Computed values

| formula | space group | case | theory | remark | result |
|---|---|---|---|---|---|
| TaMoS2Se2 | P3m1 | under -1.5% of biaxial strain in the (0001) plane | PBE+D3(BJ) | - | DOS within ~0.4 eV of EF 0.359 states/eV per atom |
| Ta4NbVN6 | P-6 | - | r2SCAN meta-GGA | - | DOS within ~0.4 eV of EF 0.174 states/eV per atom; ΔH_mix relative to Ta2VN3 (P-6) and Ta2NbN3 (P-6) -1.349 meV/atom |
| Cu2SnMoS6 | R3 | neutral missing copper atom (3-fold site), 30-atom host supercell | GGA-PBE | - | DOS within ~0.4 eV of EF 0.418 states/eV per atom |
| Si2CGe | P1 | substitutional arsenic impurity at the germanium site (site 3 of 3), on 1 of 6 sublattice sites | PW91 | - | DOS within ~0.4 eV of EF 0.221 states/eV per atom |
| HfVH4 | R-3m | - | GGA-PBE | doubtful | DOS within ~0.4 eV of EF 0.438 states/eV per atom; max. atomic spin moment ms 1.220 Bohr magnetons |
| Hf2Zr2C3N | R-3m | neutral missing carbon atom (next to 3 Hf and 3 Zr), 32-atom host supercell | r2SCAN meta-GGA | - | DOS within ~0.4 eV of EF 0.197 states/eV per atom |
| rock-salt HgTe | Fm-3m | - | GGA-PBEsol | - | DOS within ~0.4 eV of EF 0.502 states/eV per atom |
| GeSi3C3Sn | P3m1 | substitutional aluminum impurity at the silicon site (next to 1 C), on 1 of 12 sublattice sites | GGA-PBE | - | DOS within ~0.4 eV of EF 0.135 states/eV per atom |